According to r²SCAN, an O atom (bonded to 2 In and 1 Ga; 2.55 Å from the defect) at an O vacancy (charge 0; the missing O was bonded to 2 In and 2 Ga; nearest metals In at 1.7 Å, Ga at 1.7 Å, In at 2.1 Å, Ga at 2.9 Å and Ga at 3.6 Å) in amorphous In-Ga mixed oxide with a molar In-to-Ga ratio of 2:1 (remark: not checked against measurements; a learned potential made the glass; includes a lasting rearrangement of the glass; with the core hole its sign may differ) has an initial-state O 1s core-level binding energy shift relative to the O average in the defect-free film of -0.27 eV and an initial-state ΔBE(O 1s) vs. the same atom without the defect of -0.15 eV. At the r2SCAN with semicore states level, an O atom (bonded to 4 In at 2.13 to 2.40 Å) in amorphous In-Zn mixed oxide with a molar In-to-Zn ratio of 1:1 (quenched structure 6, no defects) (remark: such values missed their lab check; a learned potential made the glass) shows an oxygen-17 quadrupolar coupling C_Q of 2.31 MHz. At the optB88-vdW//rev-vdW-DF2 level, the reaction Mo(PhMe)2* → Mo(PhMe)* + PhMe* on Mo(110) precovered with 9.1 NH per nm² (A = 1.75 nm²) (remark: the same calculation in rev-vdW-DF2 missed its lab check on clean surfaces' barriers; the layer has a lower arrangement that the search missed; the path may rise further; any barrier to entering the layer is left out; only an estimate, as no saddle converged) shows a TS energy vs. gas-phase reactant of -0.14 eV. At the r2SCAN+rVV10 + harmonic transition-state theory on rescaled r2SCAN geometries and vibrations level, I migration by the interstitial mechanism in Ni3Al (space group Pm-3m) (at rest I takes a site of Al and pushes that atom out, under 1 bar each of HI and H2, as if the solution stayed dilute and no compound formed) (remark: not checked against measurements; run without spin, though r2SCAN would give the crystal moments; the lowest interstitial has a host atom off its site, which may take a high barrier to reach; in the undisturbed crystal it would dissolve less, bind to vacancies much more strongly and perhaps move faster; the small cell strains the interstitial, raising its energy; the small cell strains the saddle, raising its energy; one saddle of the network is mostly a move of host atoms, with an assumed prefactor; reaching this path from the most stable site may cost more) shows a log10 permeability in atoms/(m·s) at 100 °C of -88.8, a log10 permeability in atoms/(m·s) at 400 °C of -41.7 and a log10 permeability in atoms/(m·s) at 800 °C of -19.9. According to r2SCAN ΔSCF on r2SCAN+rVV10 geometries, an N atom (in C4H13N2OTi; bonded to 2 C and Ti, and to Ta of the surface) of the adsorbed product of the step O-Ti(NMe2)3* + H2O → O-Ti(NMe2)2(OH)* + HNMe2 (earlier: Ti(NMe2)4 binds at O-H and loses NMe2 as HNMe2) on amorphous Ta2O5 with 4.7 OH per nm² (coverage 0.79 per nm²) (remark: not checked against measurements; one small patch, and a learned potential made the glass; the surface is metastable, as it has a lower form; the product may have lower forms) has a ΔEB(N 1s) relative to N bound to 2 C and Ti in TDMAT vapor of -0.26 eV, an initial-state part of the N 1s shift (relative to N bonded to 2 C and Ti in gaseous Ti(NMe2)4) of 0.81 eV and a final-state (screening) part of the N 1s shift (relative to N bonded to 2 C and Ti in gaseous Ti(NMe2)4) of -1.07 eV. According to detailed balance with unit sticking on r2SCAN+rVV10//rev-vdW-DF2, the Al(N,N'-dimethylacetamidinate)(CH3)2 fragment on Al/Ru-terminated RuAl(110) (Me-amd: N,N'-dimethylacetamidinate) (remark: the same calculation in rev-vdW-DF2 missed its lab check on binding energies; some starts fell apart, so it may be short-lived; the slab's lower magnetic state isn't used) has a log10 of the thermal desorption rate constant k_des in s⁻¹ at 200 °C of -4.6, a log10 of the thermal desorption rate constant k_des in s⁻¹ at 300 °C of -0.1 and a log10 of the thermal desorption rate constant k_des in s⁻¹ at 400 °C of 3.0. According to r2SCAN ΔSCF on r2SCAN+rVV10 geometries, a Si atom (in H5N2Si; bonded to 2 H and N, and to N of the surface) of the adsorbed product of the step N-SiH2Cl* + N2H4 → N-SiH2(NHNH2)* + HCl (earlier: SiH2Cl2 binds at N-H and loses Cl as HCl) on (0001) face of beta-Si3N4 bearing 6.0 NH2 and 6.0 NH species per square nanometre (at a coverage of 0.67/nm²) (remark: not checked against measurements; the product may have lower forms) has a Si 2p3/2 core-level shift (CLS) referenced to Si with 2 H and 2 Cl neighbors in the free SiH2Cl2 molecule of -3.62 eV, an initial-state ΔBE of Si 2p3/2 (reference: Si bonded to 2 H and 2 Cl in SiH2Cl2 vapor) of -2.51 eV and a final-state component of the Si 2p3/2 CLS vs Si bonded to 2 H and 2 Cl in SiH2Cl2(g) of -1.11 eV. According to PBEsol on HSE06 geometries, a sulfur–oxygen defect pair (SC–OC) in 4H-carborundum (space group P63mc, hexagonal) (4H polytype, charge +1, spin 1/2, on the hexagonal site of C and the hexagonal site of C, about C1 symmetry, nucleus: Si with 3 C at 1.83 to 1.85 Å and 1 S at 2.18 Å, 3.05 Å from the atom with the most spin) (remark: probably depends on the cell's size; sensitive to the k-mesh; rough, as it's sensitive to the k-mesh; the isotropic part lacks core polarization) has a ²⁹Si isotropic hyperfine coupling constant of -7.89 MHz and a ²⁹Si dipolar hyperfine coupling T (A∥ = a_iso + 2T) of -4.51 MHz.